Ti at the (11-24)[1-100] symmetric tilt grain boundary of hcp Ru, interstitial site of lowest energy, 1 impurity atom per 0.65 nm² / DFT (r2SCAN) (remark: this method missed its lab check) / segregation energy ΔE_seg from a bulk Ru substitutional site (negative if bound) 0.89 eV